Relaxed structures from a DFT study of Bi on As's site at the perfect screw dislocation in GaAs (F-43m)

They can include metastable forms and reference structures, such as a clean host or a free molecule. Learned potentials proposed many of the starting structures, and made any amorphous part.

The defect in the dipole's cell (As287BiGa288, charge -2), relaxed in r2SCAN:
576
Lattice="21.2493 -19.6576 2.0034 20.655 19.6576 -2.0062 0 0 16.0337" pbc="T T T"
Ga 30.106 10.242 -0.955
As 13.845 9.341 -0.752
Ga 13.843 6.89 -0.681
As 27.769 9.492 -0.74
As 25.463 6.187 -0.555
Ga 16.159 10.175 -0.599
Ga 23.129 10.26 -0.561
As 16.158 12.627 -0.561
Ga 25.431 13.564 -0.584
As 18.516 6.119 -0.504
Ga 20.827 6.96 -0.483
As 20.816 9.416 -0.526
As 23.119 12.717 -0.5
Ga 18.465 13.473 -0.471
Ga 18.544 3.667 -0.36
As 18.444 15.925 -0.32
Ga 20.738 16.783 -0.289
Ga 33.904 0.361 -0.035
Ga 40.734 0.395 0.035
As 20.659 19.232 -0.014
Ga 5.792 0.486 0.119
Ga 29.708 0.754 0.286
Ga 14.122 -2.954 0.382
Ga 28.006 -2.834 0.443
As 5.688 2.925 0.389
Ga 35.984 3.621 0.466
Ga 8.003 3.7 0.619
As 11.853 -3.879 0.696
As 33.685 2.77 0.662
As 8.01 6.164 0.73
As 30.404 -6.972 0.817
Ga 11.811 -6.294 0.781
Ga 31.287 6.957 0.931
As 10.338 9.401 0.975
As 31.291 9.418 0.998
As 9.459 -6.96 1.13
Ga 10.331 6.945 1.058
Ga 32.745 -6.244 1.165
As 32.757 -3.811 1.183
As 28.929 6.299 1.241
Ga 12.672 10.173 1.213
As 12.728 2.785 1.328
Ga 28.947 3.882 1.348
Ga 26.615 10.292 1.309
As 15.021 6.087 1.37
As 17.33 9.374 1.424
As 24.299 9.456 1.429
As 26.616 12.752 1.375
Ga 14.982 13.451 1.428
Ga 7.042 -2.764 1.534
Ga 15.033 3.632 1.518
As 21.995 6.153 1.53
Ga 17.337 6.92 1.475
Ga 24.308 6.997 1.459
Ga 19.642 10.215 1.478
As 19.63 12.669 1.528
Ga 21.937 13.514 1.527
As 4.742 -3.634 1.592
Ga 35.043 -2.942 1.564
As 26.664 2.901 1.581
As 10.711 -0.565 1.66
As 19.713 2.847 1.682
Ga 22.019 3.695 1.672
As 21.904 15.967 1.686
Ga 12.945 0.371 1.916
Ga 26.566 0.421 1.91
As 17.496 -0.457 2.022
As 34.931 -0.512 1.99
As 24.297 -0.402 1.983
Ga 37.229 0.345 2.033
Ga 2.278 0.44 2.014
Ga 19.788 0.4 1.971
As 6.962 -0.329 2.101
As 20.005 -16.812 2.31
Ga 22.303 -15.956 2.317
As 22.195 -3.695 2.278
Ga 17.57 -2.907 2.272
Ga 24.502 -2.84 2.314
As 19.92 -6.989 2.44
Ga 22.23 -6.145 2.439
As 15.268 -3.753 2.404
As 37.16 2.795 2.417
Ga 4.531 3.736 2.41
As 22.28 -13.502 2.451
Ga 17.626 -12.741 2.505
Ga 24.59 -12.663 2.517
As 24.588 -10.208 2.542
Ga 19.932 -9.444 2.494
Ga 15.279 -6.207 2.543
As 29.258 -3.643 2.537
As 15.315 -13.572 2.611
As 17.62 -10.283 2.551
As 26.903 -6.914 2.586
Ga 10.611 -2.911 2.615
Ga 26.901 -9.362 2.667
Ga 29.232 -6.092 2.75
Ga 30.06 0.628 2.724
As 9.176 3.016 2.721
Ga 12.966 -9.477 2.773
As 12.969 -7.025 2.781
Ga 32.477 3.645 2.806
As 32.476 6.112 2.866
Ga 31.591 -2.851 3.087
Ga 9.078 0.612 3.069
As 11.526 6.11 3.131
Ga 30.113 10.247 3.058
As 33.923 -7.043 3.208
Ga 8.29 -6.095 3.2
Ga 11.525 3.645 3.227
As 30.134 3.012 3.27
Ga 13.847 6.914 3.333
Ga 27.781 7.025 3.306
As 13.841 9.369 3.262
As 27.78 9.48 3.288
As 8.316 -3.624 3.369
Ga 16.158 10.191 3.41
Ga 23.125 10.253 3.448
As 16.15 12.643 3.446
Ga 25.426 13.556 3.417
As 18.508 6.109 3.503
As 25.47 6.184 3.457
Ga 20.821 6.954 3.523
As 20.812 9.41 3.48
As 23.116 12.709 3.505
Ga 18.458 13.483 3.539
As 36.215 -3.758 3.574
As 16.22 2.806 3.582
Ga 18.533 3.653 3.65
Ga 25.503 3.723 3.575
Ga 38.511 -2.911 3.7
Ga 3.544 -2.829 3.654
As 23.191 2.884 3.693
As 18.429 15.936 3.688
Ga 20.726 16.79 3.722
As 27.934 -0.303 3.841
As 38.452 -0.463 3.985
As 3.39 -0.39 3.997
As 20.949 -0.427 3.999
Ga 16.26 0.368 3.965
Ga 23.228 0.432 3.979
Ga 40.736 0.396 4.024
As 20.648 19.238 4.004
As 31.502 -0.682 4.069
As 13.931 -0.484 4.069
Ga 33.722 0.263 4.097
Ga 5.655 0.445 4.079
As 23.479 -16.769 4.297
Ga 18.809 -16.01 4.348
As 18.736 -3.73 4.289
Ga 21.038 -2.876 4.256
Ga 18.76 -6.183 4.439
As 25.724 -3.625 4.366
Ga 14.077 -2.928 4.389
Ga 28.047 -2.735 4.405
As 5.71 2.913 4.397
As 18.796 -13.549 4.488
As 25.763 -13.469 4.527
Ga 21.106 -12.7 4.465
As 21.104 -10.242 4.5
Ga 23.419 -9.395 4.53
As 16.451 -7.023 4.533
As 23.416 -6.938 4.466
Ga 25.735 -6.082 4.547
Ga 35.941 3.592 4.489
Ga 16.455 -9.478 4.574
Ga 14.143 -12.763 4.666
Ga 28.076 -12.642 4.694
As 14.145 -10.309 4.727
As 28.081 -10.191 4.694
As 11.743 -3.661 4.682
As 33.644 2.725 4.691
Ga 7.997 3.841 4.678
As 30.419 -6.941 4.823
Ga 11.759 -6.147 4.782
As 7.99 6.263 4.751
Ga 30.408 -9.393 4.92
Ga 31.286 6.929 4.942
As 10.342 9.426 4.977
As 31.287 9.397 5.005
As 9.451 -6.944 5.147
Ga 10.336 6.97 5.06
Ga 32.761 -6.196 5.178
As 32.757 -3.779 5.18
Ga 12.669 10.206 5.231
As 28.963 6.154 5.254
Ga 26.603 10.298 5.313
As 12.72 2.734 5.365
Ga 28.986 3.675 5.393
As 15.018 6.065 5.373
As 17.329 9.371 5.426
As 24.295 9.447 5.437
As 26.599 12.75 5.385
Ga 14.983 13.458 5.447
Ga 7.06 -2.805 5.507
Ga 15.031 3.604 5.532
As 21.99 6.153 5.536
Ga 17.332 6.914 5.481
Ga 24.304 6.987 5.467
Ga 19.642 10.215 5.483
As 19.635 12.671 5.53
Ga 21.944 13.52 5.531
As 4.747 -3.649 5.59
Ga 35.035 -2.929 5.586
As 26.655 2.914 5.594
Ga 9.041 0.561 5.674
As 19.714 2.847 5.685
Ga 22.022 3.698 5.673
As 21.915 15.975 5.685
Ga 26.775 0.465 5.844
Ga 19.774 0.396 5.946
As 17.492 -0.466 5.968
As 35.026 -0.5 6.019
As 6.834 -0.384 6.028
As 24.45 -0.379 5.982
Ga 37.284 0.344 6.031
Ga 12.846 0.33 6.131
Ga 2.28 0.442 6.056
As 20 -16.812 6.314
Ga 22.3 -15.96 6.319
As 22.216 -3.683 6.29
Ga 17.56 -2.913 6.265
Ga 24.528 -2.825 6.314
Ga 22.24 -6.138 6.447
As 15.26 -3.763 6.384
As 37.173 2.794 6.42
Ga 4.528 3.736 6.39
As 22.286 -13.503 6.456
Ga 17.613 -12.75 6.517
Ga 24.597 -12.655 6.525
As 24.595 -10.201 6.549
Ga 19.931 -9.443 6.505
As 19.927 -6.985 6.453
Ga 15.275 -6.217 6.538
As 29.269 -3.595 6.548
As 15.302 -13.592 6.632
As 17.618 -10.287 6.564
As 26.918 -6.906 6.589
Ga 12.958 -9.485 6.748
Ga 26.916 -9.364 6.668
As 12.958 -7.028 6.728
As 9.171 2.874 6.651
Ga 29.243 -6.052 6.75
Ga 10.608 -3.014 6.828
Ga 32.419 3.582 6.837
As 32.456 6.072 6.881
Ga 31.605 -2.808 7.112
As 10.692 -0.589 7.084
As 31.7 -0.396 7.104
As 11.51 6.106 7.129
Ga 30.106 10.234 7.06
As 33.916 -7.003 7.232
Ga 8.268 -6.104 7.218
Ga 11.48 3.645 7.199
As 13.849 9.341 7.249
Ga 13.844 6.891 7.328
Ga 27.78 7.017 7.261
As 27.774 9.469 7.272
As 8.271 -3.647 7.407
As 30.11 2.826 7.385
Ga 16.161 10.179 7.415
As 16.161 12.631 7.45
Ga 25.429 13.568 7.43
As 18.515 6.119 7.51
As 25.471 6.175 7.46
Ga 20.826 6.962 7.53
As 20.815 9.417 7.488
Ga 23.128 10.26 7.453
As 23.118 12.718 7.514
Ga 18.467 13.475 7.544
As 36.216 -3.753 7.591
As 16.243 2.81 7.595
Ga 25.501 3.713 7.608
Ga 38.509 -2.907 7.72
Ga 3.56 -2.82 7.654
As 23.185 2.884 7.697
Ga 18.543 3.667 7.653
As 18.446 15.928 7.69
Ga 20.741 16.785 7.725
Ga 23.236 0.43 7.934
As 38.448 -0.459 8.012
As 3.492 -0.377 8.008
As 20.933 -0.421 7.984
As 27.804 -0.384 7.965
Ga 16.421 0.376 7.964
Ga 40.724 0.398 8.041
As 20.666 19.235 7.987
As 14.181 -0.506 8.053
Ga 33.749 0.276 8.114
Ga 5.791 0.488 8.131
As 23.474 -16.764 8.306
As 18.724 -3.723 8.292
Ga 21.029 -2.871 8.254
Ga 18.811 -16.004 8.354
Ga 18.75 -6.179 8.445
As 25.701 -3.657 8.382
Ga 14.12 -2.956 8.398
Ga 28.017 -2.801 8.438
As 5.688 2.927 8.402
As 18.801 -13.546 8.493
As 25.766 -13.466 8.538
Ga 21.109 -12.701 8.468
As 21.106 -10.245 8.506
Ga 23.42 -9.402 8.538
As 16.438 -7.018 8.541
As 23.412 -6.949 8.474
Ga 30.016 0.496 8.511
Ga 35.967 3.611 8.486
Ga 16.441 -9.478 8.581
Ga 25.729 -6.105 8.552
Ga 8.002 3.701 8.633
Ga 14.118 -12.763 8.675
Ga 28.073 -12.62 8.736
As 14.121 -10.293 8.734
As 28.082 -10.171 8.719
As 11.851 -3.881 8.712
As 33.68 2.745 8.703
As 8.011 6.165 8.743
As 30.42 -6.925 8.827
Ga 11.809 -6.297 8.797
Ga 30.416 -9.386 8.93
Ga 31.288 6.949 8.939
As 10.341 9.402 8.982
As 31.29 9.412 9.013
As 9.458 -6.966 9.146
Ga 10.332 6.945 9.069
Ga 32.738 -6.128 9.19
As 32.729 -3.663 9.23
Ga 12.678 10.162 9.21
As 12.727 2.784 9.342
Ga 28.968 3.835 9.332
As 28.937 6.263 9.252
Ga 26.614 10.292 9.312
As 15.023 6.083 9.379
As 17.331 9.372 9.437
As 24.298 9.455 9.441
As 26.615 12.753 9.385
Ga 14.994 13.44 9.447
Ga 7.041 -2.763 9.548
Ga 15.033 3.629 9.53
As 21.993 6.153 9.542
Ga 17.337 6.918 9.489
Ga 24.307 6.996 9.467
Ga 19.643 10.214 9.492
As 19.633 12.668 9.541
Ga 21.939 13.515 9.542
As 4.74 -3.631 9.605
Ga 35.049 -2.93 9.607
As 26.674 2.9 9.609
As 10.71 -0.565 9.676
As 19.71 2.848 9.693
Ga 22.015 3.696 9.679
As 21.907 15.967 9.699
Ga 12.943 0.371 9.931
Ga 26.614 0.421 9.908
As 17.493 -0.457 10.032
As 35.022 -0.492 10.032
As 24.334 -0.397 9.997
Ga 2.284 0.441 10.022
Ga 19.785 0.399 9.973
As 6.959 -0.329 10.114
Ga 37.295 0.373 10.061
As 20.004 -16.808 10.321
Ga 22.303 -15.953 10.33
As 22.198 -3.693 10.293
Ga 17.569 -2.907 10.284
Ga 24.504 -2.837 10.323
As 15.267 -3.754 10.418
As 37.182 2.816 10.431
Ga 4.531 3.733 10.424
As 22.282 -13.498 10.465
Ga 17.622 -12.743 10.521
Ga 24.593 -12.659 10.532
Ga 19.932 -9.444 10.509
As 19.922 -6.989 10.455
Ga 22.233 -6.145 10.452
As 15.312 -13.578 10.63
As 17.62 -10.284 10.567
As 24.595 -10.201 10.558
As 26.915 -6.9 10.605
Ga 15.277 -6.208 10.558
As 29.27 -3.615 10.582
Ga 10.61 -2.911 10.631
Ga 26.91 -9.353 10.684
As 9.174 3.014 10.735
Ga 12.963 -9.479 10.787
As 12.967 -7.027 10.797
Ga 29.25 -6.081 10.771
Ga 32.486 3.656 10.798
As 32.474 6.121 10.885
Ga 29.955 0.671 10.975
Ga 9.075 0.611 11.085
As 11.526 6.105 11.144
Ga 30.112 10.252 11.067
As 33.94 -7.055 11.184
Ga 8.289 -6.095 11.213
Ga 11.523 3.642 11.241
Ga 31.593 -2.899 11.263
As 30.128 3.068 11.326
Ga 13.85 6.902 11.342
Ga 27.771 7.041 11.291
As 13.847 9.353 11.263
As 27.776 9.492 11.292
As 8.314 -3.624 11.384
Ga 16.162 10.179 11.425
Ga 25.427 13.556 11.43
As 18.507 6.108 11.518
As 25.465 6.19 11.467
Ga 20.82 6.953 11.537
As 20.812 9.41 11.496
Ga 23.125 10.253 11.461
As 16.16 12.631 11.462
As 23.116 12.709 11.52
As 36.238 -3.767 11.591
As 16.218 2.808 11.597
Ga 25.487 3.73 11.582
Ga 18.467 13.476 11.555
Ga 38.534 -2.913 11.718
Ga 3.546 -2.828 11.669
As 23.178 2.889 11.702
Ga 18.531 3.653 11.663
As 18.444 15.929 11.704
Ga 20.738 16.787 11.74
As 27.876 -0.332 11.931
As 38.511 -0.462 11.996
As 3.389 -0.39 12.011
As 20.934 -0.428 12
Ga 16.26 0.37 11.977
Ga 23.205 0.437 11.966
Ga 40.782 0.399 12.04
As 20.662 19.235 12.03
As 13.932 -0.482 12.083
Ga 5.653 0.443 12.094
Ga 33.925 0.359 12.098
As 31.677 -0.566 12.165
As 23.48 -16.769 12.309
As 18.732 -3.73 12.303
Ga 21.032 -2.877 12.266
Ga 18.828 -15.998 12.364
As 25.695 -3.64 12.39
Ga 14.077 -2.926 12.404
Ga 28.007 -2.775 12.437
As 5.708 2.909 12.413
As 18.803 -13.54 12.503
As 25.761 -13.473 12.543
Ga 21.111 -12.697 12.48
As 21.104 -10.241 12.515
Ga 23.418 -9.399 12.545
As 16.451 -7.022 12.548
As 23.409 -6.943 12.482
Ga 18.759 -6.183 12.454
Ga 35.985 3.622 12.502
Ga 16.455 -9.477 12.588
Ga 25.726 -6.098 12.564
Ga 14.143 -12.759 12.678
Ga 28.075 -12.652 12.709
As 14.145 -10.305 12.743
As 28.078 -10.202 12.711
As 11.744 -3.658 12.697
As 33.68 2.78 12.698
Ga 7.996 3.835 12.694
As 30.417 -6.971 12.841
Ga 11.758 -6.145 12.796
As 7.987 6.254 12.768
Ga 30.408 -9.421 12.934
Ga 31.28 6.95 12.948
As 10.343 9.405 12.995
As 31.286 9.413 13.02
Ga 10.335 6.954 13.076
As 9.451 -6.94 13.161
Ga 32.781 -6.308 13.17
As 32.822 -3.897 13.197
Ga 12.68 10.158 13.241
As 28.937 6.23 13.264
Ga 26.601 10.303 13.324
As 12.72 2.734 13.382
Ga 28.928 3.782 13.369
As 15.016 6.067 13.393
As 17.33 9.367 13.446
As 26.599 12.753 13.399
Ga 7.06 -2.805 13.523
Ga 17.333 6.91 13.5
Ga 24.301 6.992 13.48
As 24.293 9.451 13.452
Ga 19.643 10.211 13.501
Ga 14.99 13.435 13.46
Ga 21.946 13.517 13.55
As 4.747 -3.649 13.606
Ga 35.08 -2.954 13.607
As 26.63 2.931 13.606
Ga 15.031 3.605 13.551
As 21.988 6.155 13.552
As 19.637 12.668 13.55
Ga 9.04 0.559 13.691
As 19.709 2.848 13.701
Ga 22.015 3.699 13.688
As 21.918 15.973 13.706
Ga 26.658 0.478 13.859
As 17.488 -0.464 13.982
As 35.144 -0.503 13.999
As 6.832 -0.384 14.045
As 24.369 -0.382 13.986
Ga 19.769 0.398 13.956
Ga 37.389 0.362 14.043
Ga 12.849 0.331 14.148
Ga 2.29 0.439 14.078
As 20.014 -16.811 14.329
Ga 22.309 -15.961 14.337
As 22.2 -3.686 14.307
Ga 17.559 -2.911 14.281
Ga 24.504 -2.826 14.336
As 15.26 -3.76 14.4
As 37.197 2.804 14.435
Ga 4.528 3.729 14.409
As 22.285 -13.507 14.472
Ga 17.626 -12.739 14.533
Ga 24.593 -12.668 14.542
Ga 19.933 -9.441 14.522
As 19.923 -6.985 14.469
Ga 22.235 -6.141 14.465
As 15.314 -13.571 14.648
As 17.621 -10.279 14.581
As 24.581 -10.218 14.565
As 26.881 -6.952 14.609
Ga 15.276 -6.214 14.554
As 29.197 -3.711 14.574
Ga 26.899 -9.401 14.687
As 12.958 -7.022 14.744
As 9.17 2.872 14.669
Ga 12.959 -9.478 14.762
Ga 29.203 -6.153 14.776
Ga 10.609 -3.012 14.846
Ga 32.439 3.629 14.836
As 32.455 6.104 14.892
Bi 31.562 -0.57 14.96
Ga 31.569 -3.213 15.125
As 10.695 -0.587 15.101
As 33.934 -7.063 15.237
Ga 8.268 -6.102 15.234
Ga 11.48 3.643 15.218
As 11.509 6.103 15.15
As 30.072 2.998 15.346
Ga 27.762 7.049 15.287
As 8.272 -3.645 15.424
As 36.236 -3.773 15.609
As 16.243 2.813 15.616
Ga 25.487 3.727 15.625
Ga 38.527 -2.914 15.733
Ga 3.562 -2.823 15.673
As 23.175 2.888 15.714
As 27.64 -0.419 15.942
As 38.462 -0.469 16.046
As 3.493 -0.38 16.034
As 20.909 -0.423 16.004
Ga 16.426 0.378 15.985
Ga 23.201 0.435 15.958
As 14.184 -0.504 16.072
As 23.475 -16.768 16.326
As 18.719 -3.723 16.311
Ga 21.023 -2.872 16.275
Ga 18.834 -15.997 16.371
As 25.683 -3.662 16.394
As 18.807 -13.541 16.51
Ga 21.114 -12.7 16.486
As 21.104 -10.245 16.524
As 23.402 -6.953 16.493
Ga 18.75 -6.179 16.463
As 25.761 -13.475 16.556
Ga 16.444 -9.474 16.599
Ga 23.416 -9.406 16.556
As 16.438 -7.016 16.558
Ga 25.717 -6.114 16.574
Ga 14.126 -12.75 16.69
As 14.123 -10.283 16.75
As 28.072 -10.192 16.738
Ga 28.069 -12.635 16.755
Ga 30.408 -9.422 16.95
